First-principles data

monoclinic Ni3Sn2Sb2 (Cm) ((001) biaxial strain, ε = -2%) was studied in LDA, where its longest distance from Sn to its first shell of neighbours equals 2.913 Å and its strain normal to the (001) plane equals 2.135 %.

SrAl2ZrO6 (P4/mmm) (at 2 GPa) was studied in HSE06@PBE, where its calculated smallest direct gap equals 4.317 eV.

Within PBE+U, monoclinic Sr2GdAu5S6 (C2/m) is found to have a largest spin moment on one atom of 6.860 μB.

Within PBEsol, orthorhombic HfWC (Pnma) is found to have a volume of 13.7 Å³/atom.

ScInN2 (Pmn21) (+1.6% uniaxial strain along [001]) was studied in r2SCAN (remark: without LO-TO splitting), where its highest zone-center phonon frequency equals 626 cm-1.

Within PBE, tetragonal Na4Cl3Br (I4/mmm) (+1.5% biaxial strain parallel to (100), zero out-of-plane strain) is found to have a lowest optical phonon at the zone centre (negative if imaginary) of 70.64 cm⁻¹, a mean electronic relative permittivity of 2.544 and a long-wavelength refractive index (mean over directions) of 1.595.

Within PBE+D3(BJ), rhombohedral Al2TeSe (R3m) is found to have a calculated smallest direct gap of 1.257 eV.

Within WC, trigonal Cu2AlGaO4 (P-3m1) is found to have a calculated smallest direct gap of 1.885 eV.

trigonal SnPt2Te6 (P-3m1) was studied in revPBE, where its density of states within about 0.2 eV of the Fermi level equals 0.447 states/eV per atom.

hexagonal WS3 (P6/mmm) (at p = 2 GPa) was studied in PBEsol, where its density of states within about 0.4 eV of the Fermi level equals 0.522 states/eV per atom.

Within MACE-MPA-0 (machine-learned potential), trigonal TaNbMo (P3m1) is found to have a lowest optical phonon at the zone centre (negative if imaginary) of 141.8 cm⁻¹.

Within r2SCAN+D3(BJ), monoclinic TaSnTe4 (P2/m) is found to have a density of states at the Fermi level of 0.417 states/eV per atom.

Ge2CN4 (Aea2) was studied in PBEsol, where its volume equals 14.8 Å³/atom.

Within PBE, a nanosheet of CdZnF4 is found to have a mean distance to the nearest neighbour of 2.110 Å, a height between the outermost atoms of 2.020 Å, a lattice constant a of 3.339 Å, a lattice constant b of 5.828 Å and a mean distance from the F site to its 3 nearest neighbours of 2.179 Å.

Within PBE0, orthorhombic K2MnS2 (Ibam) (remark: not the ground state) is found to have a net magnetic moment of 1.00 μB/atom.

Within PBE+D3, cubic AlSb (F-43m) (uniaxial ε_[111] = +1%, ε_⊥ = 0) (remark: doubtful: the k-points may have missed a band edge, or a crossing of bands) is found to have a mean electron effective mass of 0.17 m_e. Experiment gives unstrained AlSb (F-43m) an electron mass of 0.3 m_e (approximate).